r²SCAN gives an O atom (bonded to 2 In and 1 Ga; 3.11 Å from the defect) at an O vacancy holding one H (charge -1; as H on metal; the missing O was bonded to 2 In and 1 Ga; nearest metals Ga at 1.7 Å, In at 1.8 Å, In at 2.2 Å, Ga at 3.1 Å and Ga at 3.4 Å) in amorphous indium gallium zinc oxide with an atomic ratio of In:Ga:Zn = 3:2:1 (remark: not checked against measurements; a learned potential made the glass; it may ionize in a larger cell; metals trap two of the electrons, and in HSE06 such forms are almost never as stable as charge +1; without the cell's charged background, about 0.2 eV higher per unit of positive charge; with the core hole its sign may differ) an initial-state ΔBE(O 1s) vs. the O mean in the defect-free film of 0.06 eV and an initial-state O 1s core-level binding energy shift relative to the same atom in the defect-free structure of 0.09 eV.
r²SCAN gives an O atom (bonded to 4 Zn; 3.50 Å from the defect) at interstitial H (charge -1; as a hydroxyl; nearest metals Zn at 2.3 Å, Zn at 2.5 Å, Zn at 2.8 Å, Zn at 3.0 Å and Zn at 3.4 Å) in amorphous Ga-Zn oxide (Ga:Zn = 1:5) (remark: not checked against measurements; a learned potential made the glass; metals trap two of the electrons, and in HSE06 such forms are almost never as stable as charge +1; includes a lasting rearrangement of the glass; without the cell's charged background, about 0.2 eV higher per unit of positive charge; with the core hole its sign may differ) an initial-state ΔBE(O 1s) vs. the O mean in the defect-free film of -0.01 eV and an initial-state O 1s core-level binding energy shift relative to the same atom in the defect-free structure of -0.06 eV.
r²SCAN predicts that an O atom (bonded to 1 In, 1 Ga and 2 Zn; 3.31 Å from the defect) at an O vacancy with one H 3.5 Å away (charge -1; as H on metal; the missing O was bonded to 2 In and 1 Zn; the metals nearest to the vacant site are In at 1.6 Å, Zn at 1.7 Å, Zn at 1.8 Å, In at 3.6 Å and Zn at 4.0 Å) in amorphous indium gallium zinc oxide with an atomic ratio of In:Ga:Zn = 2:1:2 (remark: not checked against measurements; a learned potential made the glass; metals trap two of the electrons, and in HSE06 such forms are almost never as stable as charge +1; without the cell's charged background, about 0.2 eV higher per unit of positive charge; with the core hole its sign may differ) has an initial-state ΔBE(O 1s) vs. the O mean in the defect-free film of 0.04 eV and an initial-state O 1s core-level binding energy shift relative to the same atom in the defect-free structure of 0.00 eV.
r²SCAN gives an O atom (bonded to 3 Ga; 3.17 Å from the defect) at interstitial H (charge -1; as H on metal; nearest metals Ga at 1.7 Å, Zn at 1.7 Å, Ga at 3.0 Å, Ga at 3.1 Å and Ga at 3.2 Å) in amorphous Ga-Zn mixed oxide with a molar Ga-to-Zn ratio of 5:1 (remark: not checked against measurements; a learned potential made the glass; usually not the lowest form at this charge; includes a lasting rearrangement of the glass; without the cell's charged background, about 0.2 eV higher per unit of positive charge; with the core hole its sign may differ) an initial-state ΔBE(O 1s) vs. the O mean in the defect-free film of 0.02 eV and an initial-state O 1s core-level binding energy shift relative to the same atom in the defect-free structure of 0.04 eV.